Computed values

| Crystal | Space group | Theory | Result |
|---|---|---|---|
| Pd6GaAs | P4/mmm | r²SCAN | imaginary part of the interband dielectric function at 0.5 eV 45; imaginary part of the interband dielectric function at 0.75 eV 40; imaginary part of the interband dielectric function at 1 eV 43; imaginary part of the interband dielectric function at 1.25 eV 58; imaginary part of the interband dielectric function at 1.5 eV 43; imaginary part of the interband dielectric function at 2 eV 39 |
| Ba2Pt2In3Sn | Cm | r²SCAN | imaginary part of the interband dielectric function at 3 eV 11; imaginary part of the interband dielectric function at 5 eV 5.3 |
| La2Ga2Si | C2/m | r²SCAN | imaginary part of the interband dielectric function at 3 eV 13; imaginary part of the interband dielectric function at 5 eV 8.2 |
| SnRuS | P21/c | r²SCAN | imaginary part of the interband dielectric function at 0.5 eV 75; imaginary part of the interband dielectric function at 0.75 eV 36; imaginary part of the interband dielectric function at 1 eV 24; imaginary part of the interband dielectric function at 1.25 eV 17; imaginary part of the interband dielectric function at 1.5 eV 11; imaginary part of the interband dielectric function at 2 eV 14 |
| Ba2Ga5Ge | Cmcm | r²SCAN | imaginary part of the interband dielectric function at 0.5 eV 38; imaginary part of the interband dielectric function at 0.75 eV 24; imaginary part of the interband dielectric function at 1 eV 23; imaginary part of the interband dielectric function at 1.25 eV 28; imaginary part of the interband dielectric function at 1.5 eV 28; imaginary part of the interband dielectric function at 2 eV 22 |
| CaMg2Ga2 | I4/mmm | r²SCAN | imaginary part of the interband dielectric function at 3 eV 14; imaginary part of the interband dielectric function at 5 eV 4.7 |
| ScGaAl | P-6m2 | r²SCAN | imaginary part of the interband dielectric function at 3 eV 19; imaginary part of the interband dielectric function at 5 eV 8.6 |
| LaMg2Pt | Cmcm | r²SCAN | imaginary part of the interband dielectric function at 0.5 eV 57; imaginary part of the interband dielectric function at 0.75 eV 45; imaginary part of the interband dielectric function at 1 eV 32; imaginary part of the interband dielectric function at 1.25 eV 22; imaginary part of the interband dielectric function at 1.5 eV 21; imaginary part of the interband dielectric function at 2 eV 22 |
| Ba4Bi3InO12 | Im-3m | r²SCAN | imaginary part of the interband dielectric function at 3 eV 2.0; imaginary part of the interband dielectric function at 5 eV 2.6 |
| V2WMo3 | Cmmm | r²SCAN | imaginary part of the interband dielectric function at 0.5 eV 68; imaginary part of the interband dielectric function at 0.75 eV 49; imaginary part of the interband dielectric function at 1 eV 39; imaginary part of the interband dielectric function at 1.25 eV 38; imaginary part of the interband dielectric function at 1.5 eV 33; imaginary part of the interband dielectric function at 2 eV 26 |
| AgGa2 | P4/mmm | r²SCAN | imaginary part of the interband dielectric function at 0.5 eV 22; imaginary part of the interband dielectric function at 0.75 eV 26; imaginary part of the interband dielectric function at 1 eV 41; imaginary part of the interband dielectric function at 1.25 eV 40; imaginary part of the interband dielectric function at 1.5 eV 34; imaginary part of the interband dielectric function at 2 eV 25 |
| Pd2SnBi | Pbcm | r²SCAN | imaginary part of the interband dielectric function at 3 eV 8.2; imaginary part of the interband dielectric function at 5 eV 5.7 |
| PrAlGe | I41md | r²SCAN | imaginary part of the interband dielectric function at 0.5 eV 73; imaginary part of the interband dielectric function at 0.75 eV 58; imaginary part of the interband dielectric function at 1 eV 37; imaginary part of the interband dielectric function at 1.25 eV 26; imaginary part of the interband dielectric function at 1.5 eV 26; imaginary part of the interband dielectric function at 2 eV 20 |
| Y2ScCBi | P4/mmm | r²SCAN | imaginary part of the interband dielectric function at 3 eV 9.7; imaginary part of the interband dielectric function at 5 eV 7.6 |
| SrMg2Pd3 | P6/mmm | r²SCAN | imaginary part of the interband dielectric function at 3 eV 7.0; imaginary part of the interband dielectric function at 5 eV 4.2 |
| Ti4C2ON | R-3m | r²SCAN | imaginary part of the interband dielectric function at 3 eV 8.9; imaginary part of the interband dielectric function at 5 eV 8.9 |